{"compound": "hexagonal Bi2 Re1 Zr6", "space_group": "P-62m, #189", "method": "DFT-PBEsol", "logarithmic average phonon frequency ω_log with spin-orbit coupling [meV]": 9.7, "clean-limit London penetration depth with spin-orbit coupling [nm]": 108, "superconducting coherence length in the clean limit, including spin-orbit coupling [nm]": 33, "relative width of the superconducting gap distribution on the Fermi surface (SOC included) [%]": 33, "λ⟨ω²⟩ with SOC [meV²]": 142}
{"compound": "tetragonal Na4 Sn1", "space_group": "I4/m, #87", "method": "DFT-PBEsol", "logarithmic average phonon frequency ω_log with spin-orbit coupling [meV]": 8.6, "λ⟨ω²⟩ with SOC [meV²]": 25}
{"compound": "tetragonal Nb1 Pt6 Zr1", "space_group": "P4/mmm, #123", "method": "DFT-PBEsol", "logarithmic average phonon frequency ω_log with spin-orbit coupling [meV]": 14.3, "λ⟨ω²⟩ with SOC [meV²]": 85}